## C₂STe₃Y₆ [C2/m]
r²SCAN results
main component V_zz of the EFG tensor at C: 0.06 ×10²¹ V/m²
asymmetry parameter η of the C EFG tensor: 0.85
main component V_zz of the EFG tensor at S: -0.53 ×10²¹ V/m²
asymmetry parameter η of the S EFG tensor: 0.11
magnitude of the S quadrupole coupling constant: 0.886 MHz
maximum sulfur nuclear quadrupole resonance (NQR) frequency: 0.444 MHz